Crystal; Space group; Case; Method; Remark; Result; measured
InMgN2Ti4; P-6m2; point defect P(N), substitution level 1/8; DFT (PBEsol); -; DOS within ~0.4 eV of E_F 0.581 states/eV per atom; -
AgC2Na; P4/mmm; -; HSEsol; -; bulk modulus 42 GPa; -
GeRh5Sc6; Immm; point defect V(Rh)^{0} (site 1 of 3), 24-atom cell, μ_i = μ_i(pure element); r2SCAN+D3(BJ); -; E_form 2.06 eV; -
N2O3Ti2Zr; C2/m; -; HSE06 hybrid DFT; -; "calculated widest band gap in the vicinity of the Fermi level 3.165 eV; calculated E_gap (HOMO-LUMO) 3.165 eV"; -
As6BGaIn4; P1; point defect Al(B), substitution level 1/4; r2SCAN meta-GGA; -; energy of substitution -2.94 eV; -
A15 GeV3; Pm-3n; point defect Si(V), substitution level 1/24; r2SCAN-L; -; DOS within ~0.4 eV of E_F 1.029 states/eV per atom; -
Ti3W4; Fmm2; -; DFT (PBEsol); -; ΔH_f -0.01 eV atom⁻¹; -
MgNZr3; Cmcm; point defect N(i)^{0}, calculated in a cell of 30 atoms; r2SCAN meta-GGA; -; largest displacement of a host atom 0.123 Å; -
GaIn2PSb2; P3m1; (11-20)-oriented surface, slab thickness = 4.4 Å; HSEsol; -; calculated direct band gap 2.066 eV; -
Ti2WRu; P4/mmm; (110) surface, 8.7 Å film; r2SCAN meta-GGA; -; workfunction 4.58 eV; -
CoRhW2; P1; -; optPBE-vdW; -; DOS within ~0.4 eV of E_F 0.840 states/eV per atom; -
alpha-quartz SiO2; P3221; (0001) surface, 7.3 Å film; r2SCAN meta-GGA; -; surface energy 2.59 J m⁻²; SiO2 (quartz, P3121): mean surface energy 0.78 J/m² (powder)
Al; I4/mmm; point defect Mg(Al), substitution level 1/36; r2SCAN+SOC; doubtful: it includes the strain energy of another functional's geometry; energy of substitution 0.16 eV; -
CN7Nb3Ti5; Cm; point defect Zr(Ti) (site 3 of 4), substitution level 1/10; HSE06 hybrid DFT; doubtful: it includes the strain energy of another functional's geometry; energy of substitution 0.11 eV; -
CrS6Ta2; C2/m; 2D form, 1L; r2SCAN+D3(BJ); -; ΔH_f -1.11 eV atom⁻¹; -
WC-type NTa; -; (11-20)-oriented surface, slab thickness = 7.3 Å; r2SCAN meta-GGA; -; workfunction 4.57 eV; NTa (phase not stated): work function 4.3 eV (film, approximate, gate metal)
β-MgMoO4; C2/m; Ti substituting for Mg (site 2 of 2), 1 in 4; r2SCAN meta-GGA; -; energy of substitution 0.54 eV; -
Co3Ni; P6_3/mmc; -; PBEsol+DMFT; -; "largest screened d-shell local moment in the paramagnetic phase 0.859 μB; instantaneous d-shell moment (maximum over sites) 1.627 μB; quasiparticle mass enhancement 1/Z 2.365"; -
PdNi2Sn4; C2/m; (110) surface, 7.8 Å film; r2SCAN meta-GGA; -; calculated band-gap energy 0.00 eV; -
Y5P4Sb; R-3m; Si substituting for P (site 1 of 2), 1 in 12; r2SCAN+SOC; -; DOS within ~0.4 eV of E_F 0.185 states/eV per atom; -
Ag2AuIn2Pd2; C2/m; point defect Pd(Au)^{0}, calculated in a cell of 28 atoms; r2SCAN meta-GGA; -; DOS within ~0.4 eV of E_F 0.318 states/eV per atom; -
Pb4SeSnTe4; R-3m; (11-20)-oriented surface, slab thickness = 4.5 Å; HSE06 hybrid DFT; -; ionisation energy 4.99 eV; -
AuC2Ti4Zn; P-6m2; (11-20)-oriented surface, slab thickness = 6.1 Å; HISS; -; DOS within ~0.2 eV of E_F 0.385 states/eV per atom; -
AlN2Zr4; Cmcm; -; HISS; -; bulk modulus 181 GPa; -